AgPd2Zn (space group P4/mmm), at the lattice parameters of Au2AgZn / r²SCAN / DOS within ~0.2 eV of E_F: 0.241 states/eV per atom / Drude plasma energy ħω_p averaged over directions: 6.333 eV / ab-plane unscreened plasma frequency: 6.271 eV / ω_p ∥ c: 6.455 eV / orientationally averaged ρλ figure of merit: 12.66 10⁻¹⁶ Ω m² / in-plane ρ_0 × λ (⊥ c): 13.04 10⁻¹⁶ Ω m²
MoTe6TiV (space group Cm) / r2SCAN+SOC / DOS within ~0.4 eV of E_F: 0.530 states/eV per atom
AgCuIn2S4 (space group I-42m) / r²SCAN / computed minimum direct band gap: 0.314 eV
ordered MgS0.25Te0.75 (space group Cm), under biaxial strain of -1% in the (001) plane / GLLB-SC / computed minimum direct band gap: 3.931 eV
Cu4InLa (space group F-43m) / PET-OMat-S (machine-learned potential) / average volume per atom: 17 Å3/atom
PdIn (space group Pm-3m), +2.25% uniaxial strain along [111] / MACE-MPA-0 (machine-learned potential) / elastic strain energy: 2.748 meV/atom / applied uniaxial stress (σ > 0 for tension): 2.060 GPa
Al3N8Sc4Y (space group R3m) / r²SCAN (remark: without LO-TO splitting) / highest Γ-point phonon frequency: 735 cm^-1
Br3KTl2 (space group Immm) / r²SCAN / static ε_r: 12